Simulation summary

Formula	Space group	Method	Share of the conduction edge's spins on one axis in HSE06 [%]	Overall share of the conduction edge's spins on one axis in HSE06 [%]	Valley splitting of the valence edge in HSE06 [meV]	Excess of the least direct gap over the band gap with spin-orbit coupling in HSE06 [eV]
MgInGaTe4	I-4	HSE06 with spin-orbit coupling	50	50	0.000	0.02